BSe in Fmm2, #42; HSE06 (remark: doubtful: it includes the strain energy of another functional's geometry); ΔE relative to R3m -0.25 meV/atom
4H-CSi, initial symmetry P63mc, configuration 2; optB88-vdW (remark: doubtful: it includes the strain energy of another functional's geometry); ΔE relative to R3m 0.06 meV/atom
NbS2 in Pa-3; LDA (VWN) (remark: doubtful: it includes the strain energy of another functional's geometry); ΔE relative to R3m 407.4 meV/atom
GeSc2Te4 in I-4m2, #119; SevenNet-l3i5 (machine-learned potential) (remark: doubtful: it includes the strain energy of another functional's geometry); ΔE relative to R3m 44.02 meV/atom
Bi2S4Sr in R-3m, #166; r²SCAN+D3(BJ); ΔE relative to R3m -198.8 meV/atom
wurtzite CGe; LDA (remark: doubtful: it includes the strain energy of another functional's geometry); ΔE relative to R3m 3.27 meV/atom
CaI3In in Cmcm, #63; rev-vdW-DF2 (remark: doubtful: it includes the strain energy of another functional's geometry); ΔE relative to R3m -89.79 meV/atom
ZrI2 in P-3m1; LDA (remark: doubtful: it includes the strain energy of another functional's geometry); ΔE relative to R3m 105.7 meV/atom